First-principles data

Y4P2TeSe (C2/m, monoclinic)
functional: r2SCAN
formation energy: -1.93 eV per atom

Na2TlInS4 (P2/m, monoclinic), S-site As (next to 2 In, 3 Na and 1 Tl), 1 in every 16 substituted
functional: HSE06
computed widest gap near the Fermi level: 1.021 eV
computed gap between filled and empty levels: 0.000 eV

CrSi2 (Fddd, orthorhombic), neutral Cr antisite on the Si site, 36-atom supercell
functional: LDA
net spin moment of the cell: 2.054 μB
largest spin moment on one atom: 1.868 μB

HgZn7S7Te (Pm, monoclinic)
functional: r2SCAN
computed widest gap near the Fermi level: 0.930 eV
computed gap between filled and empty levels: 0.930 eV